Calculated properties

* GaN, interstitial W (W_i), charge +1, spin 1/2, about Cs symmetry, nucleus: W with 3 N at 1.81 to 2.16 Å and 4 Ga at 2.34 to 2.71 Å, part of the defect and with the most spin: HSE (remark: transition-metal guests' couplings missed their lab check; much of the isotropic part may be the PAW potential's error; the PAW potential made test molecules' isotropic parts too large; the orbital term is left out, and may be large; the isotropic part lacks core polarization; in a test radical the isotropic part was over 25% off the all-electron value) ¹⁸³W hyperfine tensor principal value of smallest magnitude 2.10 MHz, intermediate-magnitude principal value of A(¹⁸³W) -24.8 MHz, ¹⁸³W principal hyperfine coupling constant of largest magnitude -37.0 MHz